B3LYP-D4/C-PCM with no outer waters run on aqueous [Pd(NO3)2(H2O)2], square planar, singlet, ligand bound by 2 O; ligand, in any protonation state: nitrate finished: bond length from Pd to the ligand's O = 2.027 Å, bond length from Pd to water = 2.049 Å